Simulation summary

At the r²SCAN level, ThFe4Al8 (space group I4/mmm) shows a log moment slope with log volume of 1.66 and a hydrostatic bulk modulus of 117 GPa.